monoclinic InLiKBr3 (P21/m, No. 11)
functional: r2SCAN+rVV10
occupation n_3p per K atom: 6.0
barycentre of the filled part of the K 3p band referenced to the valence band edge E_v: -12.97 eV
occupation n_5s per In atom: 1.9
barycentre of the filled part of the In 5s band referenced to the valence band edge E_v: -2.21 eV
occupation n_5p per In atom: 0.9
occupation n_4p per Br atom: 5.6

CaY3Zr2N6 (C2/m)
functional: r²SCAN
imaginary part of the interband dielectric function at 3 eV: 4.3
imaginary part of the interband dielectric function at 5 eV: 4.6

orthorhombic MoGaMgO4 (Imma, No. 74)
functional: r2SCAN+U
nearest-neighbour bond length d(Ga–O): 1.86 Å
nearest-neighbour bond length d(Mg–O): 2.08 Å
nearest-neighbour bond length d(Mo–O): 2.12 Å

tetragonal Ga2La4N (I4/mmm, No. 139)
functional: r²SCAN
reflectance at 450 nm: 49 %
reflectance at 550 nm: 48 %
reflectance at 633 nm: 51 %
reflectance at 650 nm: 52 %

monoclinic Al2TeSeCl2 (Cm, No. 8)
functional: r2SCAN + SOC
bandgap (r2SCAN, SOC included): 2.81 eV

monoclinic AlAg3Mg (P21/c, No. 14)
functional: r²SCAN
occupation n_4d per Ag atom: 9.8
DOS-weighted average of E − E_F over occupied Ag 4d states: -5.42 eV
occupation n_3p per Al atom: 2.9
DOS-weighted average of E − E_F over occupied Al 3p states: -3.32 eV

K2ScAlO4 (I-4)
functional: r²SCAN
m_e* (DOS): 0.49 mₑ
effective density of states in the conduction band at 300 K: 8.5e+18 cm^-3
ΔE to next CB: 1.85 eV
hole mass: 3.5 mₑ
valence-band density-of-states effective mass: 5.2 mₑ
effective density of states in the valence band at 300 K: 3e+20 cm^-3

ZnP4 (P21/c)
functional: r²SCAN
elastic tensor component C44: 51.4 GPa
elastic tensor component C55: 22.8 GPa
elastic tensor component C66: 54.4 GPa
elastic tensor component C15: 7.1 GPa
elastic tensor component C25: 2.7 GPa
elastic tensor component C35: 3.7 GPa

monoclinic Bi2Pd5Se2 (C2/m, No. 12)
functional: r²SCAN
palladium 4d density of states at the Fermi energy per eV per palladium atom: 0.27
bismuth 6s density of states at the Fermi energy per eV per bismuth atom: 0.032
bismuth 6p density of states at the Fermi energy per eV per bismuth atom: 0.44
selenium 4p density of states at the Fermi energy per eV per selenium atom: 0.43

CoPd5 (Cmmm)
functional: r²SCAN
nearest-neighbour bond length d(Co–Pd): 2.69 Å
Pd–Pd nearest-neighbor distance: 2.70 Å

C14H11BrN2O4 (P-1)
functional: r2SCAN+rVV10
m_e* (DOS): 7.1 mₑ
effective density of states in the conduction band at 300 K: 4.8e+20 cm^-3
ΔE to next CB: 0.08 eV
hole mass: 7.6 mₑ
valence-band density-of-states effective mass: 8.2 mₑ
effective density of states in the valence band at 300 K: 5.9e+20 cm^-3

triclinic HoPSeS3 (P-1, No. 2)
functional: r2SCAN+rVV10
effective mass of electrons: 0.83 mₑ